Simulation summary

| Compound | Space group | System | Method | Remark | Result |
|---|---|---|---|---|---|
| LuAlNb2O8 | Cm, monoclinic | lattice parameters set to LuGaNb2O8 values | PBEsol+DMFT | - | largest lasting moment of a d shell in the paramagnet 0.000 μB; largest instantaneous moment of a d shell 1.375 μB |
| Hf2NbAl | P4/mmm, tetragonal | - | PBEsol+DMFT | - | largest lasting moment of a d shell in the paramagnet 0.310 μB; largest instantaneous moment of a d shell 1.741 μB; mass enhancement of the quasiparticles 1.131 |
| PtCo2Al | I-4m2, tetragonal | - | PBEsol+DMFT | - | largest lasting moment of a d shell in the paramagnet 0.958 μB; largest instantaneous moment of a d shell 1.640 μB; mass enhancement of the quasiparticles 2.306 |
| MgZrCo | Cmcm, orthorhombic | - | PBEsol+DMFT | - | largest lasting moment of a d shell in the paramagnet 0.126 μB; largest instantaneous moment of a d shell 1.413 μB; mass enhancement of the quasiparticles 1.162 |
| VTaCO | P-6m2 | - | PBEsol+DMFT | - | largest lasting moment of a d shell in the paramagnet 0.365 μB; largest instantaneous moment of a d shell 1.817 μB; mass enhancement of the quasiparticles 1.308 |
| Mn2RuAl2Ga | I4mm, tetragonal | - | PBEsol+DMFT | - | largest lasting moment of a d shell in the paramagnet 2.744 μB; largest instantaneous moment of a d shell 3.086 μB |
| L12 TaCo3 | Pm-3m | +0.8% biaxial strain in the (111) plane | PBEsol+DMFT | - | largest lasting moment of a d shell in the paramagnet 0.222 μB; largest instantaneous moment of a d shell 1.444 μB; mass enhancement of the quasiparticles 1.493 |
| LaMnSbO6 | P312, trigonal | - | PBEsol+DMFT | - | largest lasting moment of a d shell in the paramagnet 2.962 μB; largest instantaneous moment of a d shell 3.161 μB |
| CoPtSe4 | P2/m, monoclinic | under uniaxial strain of +1.5% in the [010] direction | PBEsol+DMFT | - | largest lasting moment of a d shell in the paramagnet 0.064 μB; largest instantaneous moment of a d shell 1.343 μB; mass enhancement of the quasiparticles 1.122 |
| Ti2HfVGe2 | P-4m2, tetragonal | - | PBEsol+DMFT | - | largest lasting moment of a d shell in the paramagnet 0.491 μB; largest instantaneous moment of a d shell 1.938 μB; mass enhancement of the quasiparticles 1.317 |
| 2H-MoTe2 | P63/mmc | - | PBEsol+DMFT | - | largest lasting moment of a d shell in the paramagnet 0.054 μB; largest instantaneous moment of a d shell 1.785 μB |
| TiAsSe | C2/m, monoclinic | - | PBEsol+DMFT | - | largest lasting moment of a d shell in the paramagnet 0.005 μB; largest instantaneous moment of a d shell 1.566 μB; mass enhancement of the quasiparticles 1.085 |
| Ti2CuPd5 | I4/mmm, tetragonal | ε_biax = -2.4% in the (001) plane | PBEsol+DMFT | - | largest lasting moment of a d shell in the paramagnet 0.494 μB; largest instantaneous moment of a d shell 1.653 μB; mass enhancement of the quasiparticles 1.381 |
| TiMn2O6 | P-31m | - | PBEsol+DMFT | not the ground state | largest lasting moment of a d shell in the paramagnet 2.891 μB; largest instantaneous moment of a d shell 3.102 μB |
| WV | Pm-3m, cubic | - | PBEsol+DMFT | - | largest lasting moment of a d shell in the paramagnet 0.095 μB; largest instantaneous moment of a d shell 1.779 μB; mass enhancement of the quasiparticles 1.116 |
| Ti3MgC | Pm-3m, cubic | - | PBEsol+DMFT | - | largest lasting moment of a d shell in the paramagnet 0.119 μB; largest instantaneous moment of a d shell 1.643 μB; mass enhancement of the quasiparticles 1.203 |
| NiSn | P63/mmc, hexagonal | - | PBEsol+DMFT | - | largest lasting moment of a d shell in the paramagnet 0.052 μB; largest instantaneous moment of a d shell 0.970 μB; mass enhancement of the quasiparticles 1.205 |
| ZnFeSb | P4/nmm, tetragonal | - | PBEsol+DMFT | - | largest lasting moment of a d shell in the paramagnet 0.538 μB; largest instantaneous moment of a d shell 1.789 μB; mass enhancement of the quasiparticles 1.601 |
| TaTiGeSi3 | C2, monoclinic | - | PBEsol+DMFT | - | largest lasting moment of a d shell in the paramagnet 0.064 μB; largest instantaneous moment of a d shell 1.625 μB; mass enhancement of the quasiparticles 1.050 |
| arsenopyrite-type FeAsTe | - | - | PBEsol+DMFT | - | largest lasting moment of a d shell in the paramagnet 0.075 μB; largest instantaneous moment of a d shell 1.603 μB |
| HfZrVN3 | P3m1, trigonal | lattice parameters set to HfZrTiN3 values | PBEsol+DMFT | - | largest lasting moment of a d shell in the paramagnet 1.985 μB; largest instantaneous moment of a d shell 2.448 μB |
| V2Al3 | P-1, triclinic | - | PBEsol+DMFT | - | largest lasting moment of a d shell in the paramagnet 0.192 μB; largest instantaneous moment of a d shell 1.893 μB; mass enhancement of the quasiparticles 1.272 |
| sodium nickelate | P21/c, monoclinic | - | PBEsol+DMFT | - | largest lasting moment of a d shell in the paramagnet 0.997 μB; largest instantaneous moment of a d shell 1.367 μB; mass enhancement of the quasiparticles 3.844 |
| B2 CoHf | - | lattice parameters set to CoIn values | PBEsol+DMFT | - | largest lasting moment of a d shell in the paramagnet 0.414 μB; largest instantaneous moment of a d shell 1.468 μB; mass enhancement of the quasiparticles 1.597 |